Computed values

crystal  space group  system  functional  remark  volume per atom [Å3/atom]
CrAuO2  P63/mmc, #194  -  HSE06  not the ground state  12.0
CsRbSn2O3  R-3m  at 1.5 GPa  SevenNet-l3i5 (machine-learned potential)  -  24.6